DFT results

With r2SCAN meta-GGA, we obtain for the (101) surface of TiRu4Al3 [I4/mmm] (ending in Ru over Ti) a work function of 4.15 eV.
With r2SCAN meta-GGA, we obtain for a chemically disordered alloy of ZnSi0.25Ge0.75As2 [I-42d] a volume of 22.3 Å³/atom.